ordered Ga0.5Al0.5As [Pm, No. 6], V(Ga)^{0} defect (site 1 of 3), 48-atom supercell, referenced to the pure elements by PET-OMAD-S+D3(BJ) (machine-learned potential) -> E_f 3.18 eV